Calculated properties

Task: estimate the SevenNet-0 (machine-learned potential) result for YRhInGa4 (P4/mmm, no. 123).
Answer: volume 19.4 Å³/atom

Q: What does rev-vdW-DF2 give for TaTi2N3 (P31m, no. 157)?
A: The theoretical band gap is 0.00 eV.

Q: What does DFT-PBEsol give for Cd3HgS2Se2 (R3m, no. 160) (+3.38% shear strain between [0001] and [11-20]) (remark: without LO-TO splitting)?
A: The top optical phonon is 277 cm-1.

Task: estimate the MACE-MPA-0 (machine-learned potential) result for InAlBAs3 (P3m1, no. 156).
Answer: energy of formation 0.05 eV/atom

Task: estimate the DFT-r2SCAN result for InGaAl2Sb4 (P-4m2, no. 115) (remark: without LO-TO splitting).
Answer: top optical phonon 329 cm-1

Task: estimate the DFT-PBEsol result for Ba2ZrSnO6 (P4/mmm, no. 123).
Answer: lowest optical phonon at the zone centre (negative if imaginary) 83.36 cm⁻¹, mean electronic relative permittivity 4.796, long-wavelength refractive index (mean over directions) 2.190 and birefringence (extraordinary less ordinary index) 0.005

Q: What does CHGNet 0.3.0 (machine-learned potential) give for KSmSe2 (R-3m)?
A: The lowest optical phonon at the zone centre (negative if imaginary) is 61.50 cm⁻¹.

Task: estimate the DFT-HSE06 result for Ga2CO (P-4m2, no. 115).
Answer: lattice constant a 3.342 Å, lattice constant c 4.339 Å, density 5.737 g/cm³, mean distance to the nearest neighbour 1.970 Å and mean distance from Ga to its 4 nearest neighbours 1.994 Å